Calculated properties

compound; space group; case; theory; result
P1 Pd6 Sb2; P-62m; (10-10) facet, t_film = 6.0 Å; optB88-vdW; work function φ 4.82 eV
Ir-Co compound Ir4Co; I4/m; (110) facet, t_film = 8.4 Å; HSE06; calculated electronic band gap 0.00 eV